Calculated properties

## the reaction Ru(Cp)* + O* → Ru(cyclo[CCHCHCHCH])* + OH* on Ru(10-11)
RPBE//rev-vdW-DF2 results
activation barrier from the separately adsorbed reactants: 1.94 eV

## reaction Mo(N(CH3)2)* + O* → Mo(CH3NCH2)* + OH* on Mo(321)
optB88-vdW//rev-vdW-DF2 results
remark: the same calculation in rev-vdW-DF2 missed its lab check
activation barrier from the separately adsorbed reactants: 1.28 eV